SevenNet-l3i5 (machine-learned potential) predicts that a (111) slab of K2PtCl6-type K₂TiCl₆ (slab thickness = 5.6 Å) has a γ_surf of 0.04 J/m². HSE06 hybrid DFT gives orthorhombic NiAg₅Au₂In₁₆ in I222 a computed electronic band gap of 0.00 eV. r²SCAN+SOC predicts that monoclinic Sc₂Y₂As₂BiSb in Pm (remark: doubtful: it includes the strain energy of another functional's geometry) has a formation energy referenced to the R3m phases of ScYAsSb and ScYAsBi of 0.782 meV atom⁻¹. optB88-vdW gives a neutral Al-on-Te antisite (site 2 of 2) in SrAl2Te4 in Cccm (28-atom cell, from the pure elements) (remark: doubtful: it includes the strain energy of another functional's geometry) a ΔEf of 3.45 eV. BEEF-vdW gives a (010) slab of monoclinic SrZrPdTe₃ in P2₁/m (slab thickness = 6.2 Å) (remark: doubtful: it includes the strain energy of another functional's geometry) a γ_surf of 0.66 J/m². r²SCAN+rVV10 gives a sheet of CoI3 in C2/m (3 layers) a mean NN distance of 2.590 angstrom, a thickness between the outermost atoms of 15.90 angstrom and an avg. interlayer spacing of 6.481 angstrom. HSE06 hybrid DFT gives orthorhombic Mg₄PbSe₅ in Imm2 a computed largest spacing between adjacent energy levels near the Fermi level of 2.201 eV and a computed energy of the lowest unoccupied state relative to the highest occupied state of 2.201 eV. HSE03 gives a (001) slab of orthorhombic ScHfAg in Pnma (slab thickness = 18.1 Å) a vacuum work function of 3.75 eV.